Relaxed structures from a DFT study of these cases:
- a 2-atom Zn cluster on TiN(111), with a full layer of NH in the places of the next N
- a single Zn adatom on TiN(111), with a full layer of NH in the places of the next N
- a 3-atom Zn cluster on TiN(111), with a full layer of NH in the places of the next N
- a 4-atom Zn cluster on TiN(111), with a full layer of NH in the places of the next N
- a 5-atom Zn cluster on TiN(111), with a full layer of NH in the places of the next N
- a 6-atom Zn cluster on TiN(111), with a full layer of NH in the places of the next N

They can include metastable forms and reference structures, such as a clean host or a free molecule. Learned potentials proposed many of the starting structures, and made any amorphous part.

A slab (H12N48O12Ti48Zn5), relaxed in PBEsol with the first 48 atoms held:
125
Lattice="10.3475 0 0 -5.1737 8.9612 0 0 0 28.9" pbc="T T F"
O 1.725 0 2
O 6.898 0 2
O -0.862 1.494 2
O 4.311 1.494 2
O 1.725 2.987 2
O 6.898 2.987 2
O -0.862 4.481 2
O 4.311 4.481 2
O -3.449 5.974 2
O 1.725 5.974 2
O -0.862 7.468 2
O 4.311 7.468 2
Ti 3.449 0 2.95
Ti 8.623 0 2.95
Ti 0.862 1.494 2.95
Ti 6.036 1.494 2.95
Ti -1.725 2.987 2.95
Ti 3.449 2.987 2.95
Ti 0.862 4.481 2.95
Ti 6.036 4.481 2.95
Ti -1.725 5.974 2.95
Ti 3.449 5.974 2.95
Ti -4.312 7.468 2.95
Ti 0.862 7.468 2.95
N 0 0 4.17
N 5.174 0 4.17
N 2.587 1.494 4.17
N 7.761 1.494 4.17
N 0 2.987 4.17
N 5.174 2.987 4.17
N -2.587 4.481 4.17
N 2.587 4.481 4.17
N 0 5.974 4.17
N 5.174 5.974 4.17
N -2.587 7.468 4.17
N 2.587 7.468 4.17
Ti 1.725 0 5.389
Ti 6.898 0 5.389
Ti -0.862 1.494 5.389
Ti 4.311 1.494 5.389
Ti 1.725 2.987 5.389
Ti 6.898 2.987 5.389
Ti -0.862 4.481 5.389
Ti 4.311 4.481 5.389
Ti -3.449 5.974 5.389
Ti 1.725 5.974 5.389
Ti -0.862 7.468 5.389
Ti 4.311 7.468 5.389
N 3.45 0 6.592
N 8.623 0 6.591
N 0.863 1.494 6.591
N 6.036 1.494 6.591
N -1.724 2.988 6.591
N 3.449 2.987 6.592
N 0.863 4.481 6.592
N 6.036 4.481 6.591
N -1.724 5.975 6.592
N 3.449 5.974 6.592
N -4.311 7.468 6.591
N 0.862 7.468 6.592
Ti 0 0.001 7.8
Ti 5.174 0 7.802
Ti 2.587 1.493 7.801
Ti 7.761 1.494 7.799
Ti 0 2.987 7.8
Ti 5.174 2.988 7.799
Ti -2.587 4.481 7.8
Ti 2.587 4.481 7.801
Ti 0 5.975 7.803
Ti 5.173 5.975 7.8
Ti -2.586 7.468 7.801
Ti 2.587 7.468 7.802
N 1.724 0.001 9.014
N 6.899 0.001 9.011
N -0.861 1.495 9.013
N 4.311 1.494 9.012
N 1.725 2.985 9.011
N 6.899 2.989 9.013
N -0.864 4.479 9.011
N 4.312 4.481 9.014
N 1.726 5.975 9.014
N 6.896 5.974 9.011
N -0.862 7.47 9.014
N 4.312 7.467 9.012
Ti 8.624 0.005 10.228
Ti 0.864 1.493 10.238
Ti 6.04 1.497 10.228
Ti -1.722 2.991 10.235
Ti 3.452 2.984 10.229
Ti 0.864 4.479 10.227
Ti 6.035 4.482 10.238
Ti -1.727 5.975 10.227
Ti 3.447 5.973 10.24
Ti 0.863 7.469 10.237
Ti 6.031 7.468 10.229
Ti -1.725 8.959 10.24
N 5.178 0.002 11.303
N 10.346 0 11.302
N 2.589 1.493 11.306
N 7.761 1.495 11.301
N 0.002 2.989 11.304
N 5.175 2.986 11.302
N -2.586 4.483 11.304
N 2.586 4.477 11.302
N -0.001 5.972 11.297
N 5.172 5.976 11.307
N -2.59 7.465 11.302
N 2.587 7.473 11.303
H 5.198 0.072 12.334
H 2.59 1.498 12.335
H 7.76 1.493 12.325
H 0.014 2.991 12.333
H 5.16 2.987 12.326
H 2.592 4.408 12.333
H -2.59 4.495 12.333
H -0.029 5.924 12.332
H 5.176 5.979 12.335
H -2.652 7.435 12.333
H 2.637 7.525 12.334
H -5.167 8.949 12.326
Zn 0.823 7.399 14.168
Zn 0.898 4.582 14.279
Zn 3.119 6.034 14.261
Zn -1.654 6.055 14.28
Zn -1.507 8.704 14.26

A slab (H12N48O12Ti48Zn5, net moment 0.2 μB), relaxed in RPBE with the first 48 atoms held:
125
Lattice="10.3475 0 0 -5.1737 8.9612 0 0 0 28.9" pbc="T T F"
O 1.725 0 2
O 6.898 0 2
O -0.862 1.494 2
O 4.311 1.494 2
O 1.725 2.987 2
O 6.898 2.987 2
O -0.862 4.481 2
O 4.311 4.481 2
O -3.449 5.974 2
O 1.725 5.974 2
O -0.862 7.468 2
O 4.311 7.468 2
Ti 3.449 0 2.95
Ti 8.623 0 2.95
Ti 0.862 1.494 2.95
Ti 6.036 1.494 2.95
Ti -1.725 2.987 2.95
Ti 3.449 2.987 2.95
Ti 0.862 4.481 2.95
Ti 6.036 4.481 2.95
Ti -1.725 5.974 2.95
Ti 3.449 5.974 2.95
Ti -4.312 7.468 2.95
Ti 0.862 7.468 2.95
N 0 0 4.17
N 5.174 0 4.17
N 2.587 1.494 4.17
N 7.761 1.494 4.17
N 0 2.987 4.17
N 5.174 2.987 4.17
N -2.587 4.481 4.17
N 2.587 4.481 4.17
N 0 5.974 4.17
N 5.174 5.974 4.17
N -2.587 7.468 4.17
N 2.587 7.468 4.17
Ti 1.725 0 5.389
Ti 6.898 0 5.389
Ti -0.862 1.494 5.389
Ti 4.311 1.494 5.389
Ti 1.725 2.987 5.389
Ti 6.898 2.987 5.389
Ti -0.862 4.481 5.389
Ti 4.311 4.481 5.389
Ti -3.449 5.974 5.389
Ti 1.725 5.974 5.389
Ti -0.862 7.468 5.389
Ti 4.311 7.468 5.389
N 3.447 0 6.638
N 8.62 0 6.639
N 0.863 1.491 6.638
N 6.034 1.497 6.641
N -1.723 2.989 6.638
N 3.449 2.988 6.646
N 0.867 4.481 6.641
N 6.035 4.481 6.645
N -1.723 5.972 6.638
N 3.449 5.974 6.645
N 0.863 7.47 6.638
N 6.034 7.464 6.641
Ti 5.167 0.002 7.877
Ti 2.583 1.485 7.889
Ti 7.762 1.501 7.878
Ti 0.005 2.983 7.877
Ti 5.169 2.995 7.904
Ti -2.578 4.481 7.889
Ti 2.595 4.48 7.903
Ti 0.005 5.979 7.877
Ti 5.169 5.966 7.905
Ti -2.583 7.461 7.877
Ti 2.582 7.476 7.889
Ti 5.167 8.96 7.877
N 6.894 0.008 9.119
N -0.862 1.494 9.119
N 4.306 1.494 9.122
N 1.728 2.982 9.122
N 6.901 2.992 9.122
N -0.854 4.481 9.119
N -3.447 5.969 9.122
N 1.728 5.979 9.122
N -0.862 7.468 9.119
N 4.306 7.467 9.122
N -3.453 8.954 9.119
N 4.311 4.48 9.161
Ti 6.051 1.466 10.33
Ti 0.832 4.482 10.329
Ti -4.295 7.494 10.329
Ti 3.459 0.006 10.369
Ti 0.862 1.507 10.369
Ti 3.438 2.969 10.383
Ti 8.614 2.979 10.369
Ti 6.059 4.479 10.384
Ti -1.735 5.98 10.369
Ti 3.439 5.993 10.384
Ti 0.859 7.455 10.369
Ti 3.46 8.955 10.373
N 5.176 0.005 11.47
N 2.581 1.484 11.479
N 7.755 1.492 11.47
N 0.003 2.991 11.47
N -2.576 4.48 11.479
N 0.002 5.97 11.47
N -2.593 7.468 11.47
N 2.582 7.476 11.479
N -5.171 8.956 11.47
N 5.166 3 11.563
N 2.601 4.481 11.56
N 5.168 5.962 11.554
H 5.48 2.454 12.371
H 1.979 4.484 12.374
H 5.48 6.502 12.367
H 0.024 0.041 12.489
H 2.581 1.482 12.5
H 7.784 1.459 12.49
H -0.043 2.987 12.49
H -2.57 4.481 12.499
H -0.045 5.976 12.49
H -2.561 7.504 12.489
H 2.576 7.478 12.499
H 0.019 8.92 12.49
Zn 4.314 4.477 12.824
Zn 4.368 4.761 15.304
Zn 5.993 5.835 17.236
Zn 3.27 6.369 17.206
Zn 4.193 3.849 17.861

A slab (H12N48O12Ti48Zn5), relaxed in PBEsol with the first 48 atoms held:
125
Lattice="10.3475 0 0 -5.1737 8.9612 0 0 0 28.9" pbc="T T F"
O 1.725 0 2
O 6.898 0 2
O -0.862 1.494 2
O 4.311 1.494 2
O 1.725 2.987 2
O 6.898 2.987 2
O -0.862 4.481 2
O 4.311 4.481 2
O -3.449 5.974 2
O 1.725 5.974 2
O -0.862 7.468 2
O 4.311 7.468 2
Ti 3.449 0 2.95
Ti 8.623 0 2.95
Ti 0.862 1.494 2.95
Ti 6.036 1.494 2.95
Ti -1.725 2.987 2.95
Ti 3.449 2.987 2.95
Ti 0.862 4.481 2.95
Ti 6.036 4.481 2.95
Ti -1.725 5.974 2.95
Ti 3.449 5.974 2.95
Ti -4.312 7.468 2.95
Ti 0.862 7.468 2.95
N 0 0 4.17
N 5.174 0 4.17
N 2.587 1.494 4.17
N 7.761 1.494 4.17
N 0 2.987 4.17
N 5.174 2.987 4.17
N -2.587 4.481 4.17
N 2.587 4.481 4.17
N 0 5.974 4.17
N 5.174 5.974 4.17
N -2.587 7.468 4.17
N 2.587 7.468 4.17
Ti 1.725 0 5.389
Ti 6.898 0 5.389
Ti -0.862 1.494 5.389
Ti 4.311 1.494 5.389
Ti 1.725 2.987 5.389
Ti 6.898 2.987 5.389
Ti -0.862 4.481 5.389
Ti 4.311 4.481 5.389
Ti -3.449 5.974 5.389
Ti 1.725 5.974 5.389
Ti -0.862 7.468 5.389
Ti 4.311 7.468 5.389
N 3.447 0 6.592
N 8.621 0 6.591
N 0.864 1.492 6.591
N 6.034 1.496 6.595
N -1.723 2.988 6.591
N 3.45 2.987 6.599
N 0.865 4.481 6.594
N 6.036 4.48 6.597
N -1.724 5.972 6.591
N 3.449 5.975 6.597
N 0.862 7.47 6.592
N 6.035 7.465 6.592
Ti 5.166 0.002 7.802
Ti 10.341 0 7.797
Ti 2.583 1.486 7.809
Ti 7.762 1.5 7.801
Ti 0.004 2.982 7.801
Ti 5.17 2.993 7.82
Ti -2.577 4.478 7.809
Ti 2.595 4.48 7.819
Ti 0.003 5.979 7.8
Ti 5.17 5.966 7.817
Ti -2.584 7.462 7.799
Ti 2.58 7.476 7.807
N 6.893 0.008 9.014
N -0.863 1.495 9.013
N 4.307 1.493 9.015
N 1.726 2.981 9.013
N 6.901 2.991 9.015
N -0.855 4.48 9.014
N 4.31 4.477 9.044
N -3.444 5.97 9.008
N 1.724 5.979 9.012
N -0.861 7.468 9.016
N 4.306 7.469 9.006
N -3.451 8.956 9.009
Ti 3.458 0.002 10.236
Ti 0.859 1.499 10.233
Ti 6.052 1.47 10.197
Ti 3.434 2.962 10.236
Ti 8.615 2.981 10.238
Ti 0.834 4.479 10.195
Ti 6.061 4.487 10.229
Ti -1.732 5.982 10.235
Ti 3.439 5.998 10.228
Ti -4.299 7.493 10.19
Ti 0.864 7.459 10.237
Ti 3.46 8.957 10.231
N 5.179 0.006 11.308
N 2.581 1.484 11.314
N 7.753 1.494 11.31
N 0.002 2.992 11.306
N -2.581 4.484 11.312
N 0.005 5.968 11.307
N -2.593 7.468 11.305
N 2.587 7.472 11.311
N -5.171 8.957 11.302
N 5.163 3.007 11.399
N 2.6 4.479 11.38
N 5.171 5.969 11.352
H 5.506 2.459 12.204
H 1.985 4.509 12.208
H 5.446 6.482 12.21
H 7.808 1.418 12.332
H 2.57 1.475 12.338
H -0.039 2.964 12.329
H 7.746 4.487 12.336
H -0.048 5.98 12.329
H -2.619 7.508 12.332
H 2.63 7.469 12.341
H 0.025 8.919 12.331
H -5.159 8.957 12.333
Zn 4.301 4.456 12.551
Zn 4.424 5.761 14.57
Zn -4.245 7.757 14.728
Zn 3.61 8.252 14.684
Zn 4.659 7.169 16.745

A slab (H12N48O12Ti48Zn6), relaxed in r2SCAN+rVV10 with the first 48 atoms held:
126
Lattice="10.3475 0 0 -5.1737 8.9612 0 0 0 28.9" pbc="T T F"
O 1.725 0 2
O 6.898 0 2
O -0.862 1.494 2
O 4.311 1.494 2
O 1.725 2.987 2
O 6.898 2.987 2
O -0.862 4.481 2
O 4.311 4.481 2
O -3.449 5.974 2
O 1.725 5.974 2
O -0.862 7.468 2
O 4.311 7.468 2
Ti 3.449 0 2.95
Ti 8.623 0 2.95
Ti 0.862 1.494 2.95
Ti 6.036 1.494 2.95
Ti -1.725 2.987 2.95
Ti 3.449 2.987 2.95
Ti 0.862 4.481 2.95
Ti 6.036 4.481 2.95
Ti -1.725 5.974 2.95
Ti 3.449 5.974 2.95
Ti -4.312 7.468 2.95
Ti 0.862 7.468 2.95
N 0 0 4.17
N 5.174 0 4.17
N 2.587 1.494 4.17
N 7.761 1.494 4.17
N 0 2.987 4.17
N 5.174 2.987 4.17
N -2.587 4.481 4.17
N 2.587 4.481 4.17
N 0 5.974 4.17
N 5.174 5.974 4.17
N -2.587 7.468 4.17
N 2.587 7.468 4.17
Ti 1.725 0 5.389
Ti 6.898 0 5.389
Ti -0.862 1.494 5.389
Ti 4.311 1.494 5.389
Ti 1.725 2.987 5.389
Ti 6.898 2.987 5.389
Ti -0.862 4.481 5.389
Ti 4.311 4.481 5.389
Ti -3.449 5.974 5.389
Ti 1.725 5.974 5.389
Ti -0.862 7.468 5.389
Ti 4.311 7.468 5.389
N 3.45 0 6.611
N 8.623 0.001 6.611
N 0.863 1.494 6.61
N 6.036 1.494 6.611
N -1.725 2.988 6.61
N 3.45 2.987 6.61
N 0.863 4.481 6.611
N 6.036 4.482 6.611
N -1.725 5.975 6.611
N 3.45 5.975 6.611
N -4.311 7.468 6.611
N 0.863 7.469 6.61
Ti 0.001 0 7.836
Ti 5.175 0.002 7.835
Ti 2.588 1.497 7.835
Ti 7.762 1.496 7.835
Ti -0.001 2.99 7.832
Ti 5.174 2.99 7.836
Ti -2.585 4.482 7.836
Ti 2.588 4.482 7.832
Ti 0.002 5.977 7.833
Ti 5.175 5.976 7.837
Ti -2.586 7.469 7.837
Ti 2.587 7.47 7.834
N -0.863 1.494 9.049
N 1.727 2.986 9.045
N -0.864 4.481 9.048
N 1.726 5.977 9.046
N 6.899 0.001 9.051
N 4.311 1.495 9.051
N 6.899 2.989 9.051
N 4.312 4.482 9.051
N -3.45 5.977 9.054
N -0.862 7.47 9.053
N 4.314 7.47 9.053
N -3.448 8.96 9.053
Ti 3.451 0.005 10.292
Ti 8.625 0.005 10.289
Ti 0.866 1.496 10.281
Ti 6.039 1.499 10.286
Ti -1.724 2.99 10.293
Ti 3.453 2.99 10.294
Ti 0.863 4.481 10.271
Ti 6.037 4.486 10.291
Ti -1.721 5.978 10.29
Ti 3.45 5.979 10.285
Ti -4.31 7.471 10.303
Ti 0.864 7.474 10.293
N 0.003 2.991 11.343
N 2.581 4.481 11.345
N 0.006 5.973 11.346
N 0 0.005 11.357
N 5.175 0.004 11.353
N 2.586 1.496 11.355
N 7.762 1.495 11.357
N 5.175 2.989 11.355
N -2.586 4.482 11.356
N 5.171 5.975 11.358
N -2.584 7.468 11.359
N 2.587 7.469 11.354
H -0.01 0.021 12.373
H 5.151 0.039 12.374
H 2.565 1.491 12.374
H 7.739 1.468 12.376
H 0.017 2.907 12.365
H 5.208 2.972 12.375
H 2.552 4.497 12.369
H 7.73 4.504 12.376
H 0.038 5.931 12.369
H 5.149 5.948 12.375
H -2.563 7.462 12.376
H 2.608 7.489 12.374
Zn -1.555 3.091 14.41
Zn 3.517 3.381 14.426
Zn 0.707 7.599 14.414
Zn 0.972 3.421 14.494
Zn -0.878 5.565 14.526
Zn 2.454 5.752 14.476

A slab (H12N48O12Ti48Zn6), relaxed in r2SCAN+rVV10 with the first 48 atoms held:
126
Lattice="10.3475 0 0 -5.1737 8.9612 0 0 0 28.9" pbc="T T F"
O 1.725 0 2
O 6.898 0 2
O -0.862 1.494 2
O 4.311 1.494 2
O 1.725 2.987 2
O 6.898 2.987 2
O -0.862 4.481 2
O 4.311 4.481 2
O -3.449 5.974 2
O 1.725 5.974 2
O -0.862 7.468 2
O 4.311 7.468 2
Ti 3.449 0 2.95
Ti 8.623 0 2.95
Ti 0.862 1.494 2.95
Ti 6.036 1.494 2.95
Ti -1.725 2.987 2.95
Ti 3.449 2.987 2.95
Ti 0.862 4.481 2.95
Ti 6.036 4.481 2.95
Ti -1.725 5.974 2.95
Ti 3.449 5.974 2.95
Ti -4.312 7.468 2.95
Ti 0.862 7.468 2.95
N 0 0 4.17
N 5.174 0 4.17
N 2.587 1.494 4.17
N 7.761 1.494 4.17
N 0 2.987 4.17
N 5.174 2.987 4.17
N -2.587 4.481 4.17
N 2.587 4.481 4.17
N 0 5.974 4.17
N 5.174 5.974 4.17
N -2.587 7.468 4.17
N 2.587 7.468 4.17
Ti 1.725 0 5.389
Ti 6.898 0 5.389
Ti -0.862 1.494 5.389
Ti 4.311 1.494 5.389
Ti 1.725 2.987 5.389
Ti 6.898 2.987 5.389
Ti -0.862 4.481 5.389
Ti 4.311 4.481 5.389
Ti -3.449 5.974 5.389
Ti 1.725 5.974 5.389
Ti -0.862 7.468 5.389
Ti 4.311 7.468 5.389
N 3.449 0.001 6.609
N 8.623 0.001 6.611
N 0.861 1.494 6.611
N 6.037 1.495 6.61
N -1.725 2.988 6.611
N 3.449 2.989 6.61
N 0.862 4.481 6.611
N 6.036 4.481 6.611
N -1.724 5.974 6.61
N 3.449 5.975 6.612
N -4.312 7.468 6.61
N 0.864 7.468 6.61
Ti 0.002 0 7.837
Ti 5.174 0 7.827
Ti 2.589 1.495 7.829
Ti 7.76 1.496 7.838
Ti 0 2.988 7.84
Ti 5.173 2.989 7.833
Ti -2.586 4.482 7.837
Ti 2.589 4.48 7.836
Ti 0.001 5.978 7.835
Ti 5.176 5.977 7.836
Ti -2.587 7.47 7.828
Ti 2.586 7.469 7.837
N 1.723 0 9.044
N 4.312 1.497 9.043
N -3.45 5.975 9.049
N -0.859 7.467 9.043
N 6.899 0.001 9.051
N -0.864 1.496 9.055
N 1.726 2.989 9.052
N 6.901 2.989 9.053
N -0.861 4.479 9.054
N 4.313 4.481 9.052
N 1.724 5.975 9.052
N 4.311 7.47 9.052
Ti 3.45 0 10.263
Ti 8.632 0.007 10.296
Ti 0.867 1.499 10.288
Ti 6.037 1.497 10.283
Ti -1.722 2.992 10.309
Ti 3.447 2.992 10.295
Ti 0.862 4.492 10.296
Ti 6.035 4.479 10.294
Ti -1.723 5.977 10.279
Ti 3.453 5.981 10.289
Ti -4.307 7.468 10.294
Ti 0.866 7.476 10.295
N 5.168 0 11.344
N 2.592 1.492 11.345
N -2.584 7.474 11.344
N 0.004 0.003 11.355
N 7.758 1.494 11.358
N 0.002 2.988 11.359
N 5.173 2.985 11.355
N -2.587 4.485 11.357
N 2.587 4.485 11.354
N -0.002 5.979 11.356
N 5.174 5.975 11.356
N 2.589 7.47 11.356
H 0 0.01 12.376
H 5.141 0.036 12.366
H 2.599 1.426 12.367
H 7.727 1.469 12.374
H 0.033 2.97 12.375
H 5.174 2.968 12.375
H -2.596 4.512 12.373
H 2.575 4.515 12.375
H 5.152 5.944 12.376
H -0.027 5.982 12.375
H -2.543 7.434 12.367
H 2.607 7.458 12.375
Zn 3.012 3.03 14.428
Zn -4.145 7.32 14.427
Zn 1.787 0.792 14.539
Zn 4.676 1.108 14.512
Zn -1.601 7.517 14.546
Zn 0.896 7.917 14.47

A slab (H12N48O12Ti48Zn6), relaxed in r2SCAN+rVV10 with the first 48 atoms held:
126
Lattice="10.3475 0 0 -5.1737 8.9612 0 0 0 28.9" pbc="T T F"
O 1.725 0 2
O 6.898 0 2
O -0.862 1.494 2
O 4.311 1.494 2
O 1.725 2.987 2
O 6.898 2.987 2
O -0.862 4.481 2
O 4.311 4.481 2
O -3.449 5.974 2
O 1.725 5.974 2
O -0.862 7.468 2
O 4.311 7.468 2
Ti 3.449 0 2.95
Ti 8.623 0 2.95
Ti 0.862 1.494 2.95
Ti 6.036 1.494 2.95
Ti -1.725 2.987 2.95
Ti 3.449 2.987 2.95
Ti 0.862 4.481 2.95
Ti 6.036 4.481 2.95
Ti -1.725 5.974 2.95
Ti 3.449 5.974 2.95
Ti -4.312 7.468 2.95
Ti 0.862 7.468 2.95
N 0 0 4.17
N 5.174 0 4.17
N 2.587 1.494 4.17
N 7.761 1.494 4.17
N 0 2.987 4.17
N 5.174 2.987 4.17
N -2.587 4.481 4.17
N 2.587 4.481 4.17
N 0 5.974 4.17
N 5.174 5.974 4.17
N -2.587 7.468 4.17
N 2.587 7.468 4.17
Ti 1.725 0 5.389
Ti 6.898 0 5.389
Ti -0.862 1.494 5.389
Ti 4.311 1.494 5.389
Ti 1.725 2.987 5.389
Ti 6.898 2.987 5.389
Ti -0.862 4.481 5.389
Ti 4.311 4.481 5.389
Ti -3.449 5.974 5.389
Ti 1.725 5.974 5.389
Ti -0.862 7.468 5.389
Ti 4.311 7.468 5.389
N 3.449 0.003 6.608
N 0.861 1.494 6.609
N 6.034 1.497 6.609
N -1.723 2.987 6.609
N 3.448 2.99 6.612
N 0.864 4.48 6.614
N 6.038 4.483 6.609
N -1.721 5.975 6.61
N 3.45 5.974 6.615
N -4.31 7.467 6.61
N 0.863 7.469 6.613
N 3.448 8.959 6.611
Ti 5.168 0.014 7.834
Ti 2.579 1.499 7.831
Ti 7.757 1.495 7.829
Ti -0.003 2.978 7.84
Ti 5.175 3 7.831
Ti -2.582 4.478 7.829
Ti 0.011 5.974 7.846
Ti 5.186 5.975 7.841
Ti -2.582 7.474 7.828
Ti 2.586 7.461 7.848
Ti -5.172 8.957 7.832
Ti 2.584 4.49 7.852
N 6.895 0.003 9.043
N 4.306 1.506 9.047
N 6.898 2.989 9.049
N -0.86 4.474 9.044
N -3.443 5.974 9.049
N -0.861 7.475 9.04
N 1.725 0.002 9.051
N 9.483 1.488 9.05
N 1.72 2.988 9.053
N 4.315 4.487 9.054
N 1.728 5.974 9.079
N 4.316 7.463 9.051
Ti -1.748 5.976 10.242
Ti 8.638 0.026 10.25
Ti 0.874 1.501 10.298
Ti 6.046 1.493 10.288
Ti -1.723 2.998 10.291
Ti 3.464 2.968 10.254
Ti 0.85 4.464 10.284
Ti 6.032 4.477 10.298
Ti 3.475 5.98 10.29
Ti -4.315 7.476 10.294
Ti 0.853 7.49 10.272
Ti -1.722 8.955 10.289
N 5.173 0.003 11.343
N 10.343 0 11.358
N 2.592 1.499 11.359
N 7.761 1.488 11.354
N -0.005 2.984 11.364
N 5.168 2.986 11.359
N -2.58 4.487 11.354
N 0.009 5.977 11.393
N 5.183 5.976 11.367
N -2.579 7.464 11.352
N 2.577 7.46 11.41
N 2.572 4.504 11.452
H -0.562 5.999 12.241
H 2.871 3.961 12.264
H 2.806 7.966 12.266
H 0.015 0.024 12.373
H 2.634 1.429 12.375
H 7.745 1.522 12.372
H 5.198 2.912 12.374
H -0.014 2.997 12.381
H 7.756 4.474 12.372
H 5.177 5.965 12.383
H -2.595 7.465 12.371
H 0.003 8.95 12.366
Zn 1.728 5.95 12.669
Zn -0.75 5.08 14.629
Zn 0.872 7.157 14.572
Zn -1.279 8.647 14.718
Zn 6.155 0.848 14.752
Zn 0.196 8.441 16.739

A slab (H12N48O12Ti48Zn6), relaxed in r2SCAN+rVV10 with the first 48 atoms held:
126
Lattice="10.3475 0 0 -5.1737 8.9612 0 0 0 28.9" pbc="T T F"
O 1.725 0 2
O 6.898 0 2
O -0.862 1.494 2
O 4.311 1.494 2
O 1.725 2.987 2
O 6.898 2.987 2
O -0.862 4.481 2
O 4.311 4.481 2
O -3.449 5.974 2
O 1.725 5.974 2
O -0.862 7.468 2
O 4.311 7.468 2
Ti 3.449 0 2.95
Ti 8.623 0 2.95
Ti 0.862 1.494 2.95
Ti 6.036 1.494 2.95
Ti -1.725 2.987 2.95
Ti 3.449 2.987 2.95
Ti 0.862 4.481 2.95
Ti 6.036 4.481 2.95
Ti -1.725 5.974 2.95
Ti 3.449 5.974 2.95
Ti -4.312 7.468 2.95
Ti 0.862 7.468 2.95
N 0 0 4.17
N 5.174 0 4.17
N 2.587 1.494 4.17
N 7.761 1.494 4.17
N 0 2.987 4.17
N 5.174 2.987 4.17
N -2.587 4.481 4.17
N 2.587 4.481 4.17
N 0 5.974 4.17
N 5.174 5.974 4.17
N -2.587 7.468 4.17
N 2.587 7.468 4.17
Ti 1.725 0 5.389
Ti 6.898 0 5.389
Ti -0.862 1.494 5.389
Ti 4.311 1.494 5.389
Ti 1.725 2.987 5.389
Ti 6.898 2.987 5.389
Ti -0.862 4.481 5.389
Ti 4.311 4.481 5.389
Ti -3.449 5.974 5.389
Ti 1.725 5.974 5.389
Ti -0.862 7.468 5.389
Ti 4.311 7.468 5.389
N 3.45 0 6.604
N 8.622 -0.001 6.604
N 0.862 1.494 6.604
N 6.036 1.494 6.605
N -1.726 2.988 6.605
N 3.45 2.988 6.605
N 0.862 4.482 6.604
N 6.036 4.481 6.606
N -1.725 5.974 6.606
N 3.449 5.974 6.606
N -4.311 7.467 6.605
N 0.862 7.468 6.606
Ti -0.001 0.002 7.817
Ti 5.171 0 7.823
Ti 2.585 1.491 7.816
Ti 7.761 1.492 7.822
Ti 0.002 2.987 7.816
Ti 5.174 2.987 7.825
Ti -2.587 4.48 7.826
Ti 2.584 4.48 7.822
Ti 0.001 5.972 7.824
Ti 5.174 5.974 7.826
Ti -2.586 7.469 7.823
Ti 2.589 7.469 7.823
N 6.899 0.002 9.046
N 4.312 1.493 9.045
N 9.483 1.493 9.038
N 1.725 2.99 9.038
N 6.896 2.988 9.049
N -0.862 4.482 9.046
N 4.314 4.483 9.049
N -3.449 5.972 9.049
N 1.726 5.974 9.047
N -0.863 7.468 9.047
N 4.31 7.468 9.046
N -3.447 8.96 9.039
Ti 3.452 0.005 10.285
Ti 0.865 1.495 10.254
Ti 6.043 1.496 10.285
Ti -1.723 2.988 10.272
Ti 3.451 2.988 10.271
Ti 0.859 4.482 10.287
Ti 6.037 4.482 10.3
Ti -1.728 5.98 10.286
Ti 3.446 5.97 10.287
Ti -4.312 7.47 10.275
Ti 0.861 7.469 10.276
Ti 3.451 8.959 10.285
N 0.001 0.006 11.336
N 5.175 0.001 11.347
N 2.582 1.493 11.335
N 7.763 1.494 11.347
N 0.005 2.984 11.336
N 5.172 2.986 11.349
N -2.584 4.48 11.349
N 2.587 4.479 11.348
N 0 5.976 11.347
N 5.174 5.977 11.35
N -2.588 7.47 11.347
N 2.586 7.467 11.346
H 0.046 0.02 12.36
H 2.578 1.545 12.359
H 7.766 1.502 12.367
H -0.028 2.94 12.359
H 5.144 2.965 12.365
H -2.553 4.464 12.366
H 2.591 4.46 12.367
H -0.009 6.007 12.366
H 5.168 6.01 12.366
H 2.556 7.439 12.366
H -2.6 7.464 12.367
H 0.039 8.953 12.366
Zn 3.55 0.322 14.412
Zn 0.445 4.356 14.427
Zn 3.686 8.608 14.416
Zn -0.718 2.066 14.504
Zn 2.085 2.418 14.521
Zn -4.105 8.713 14.511
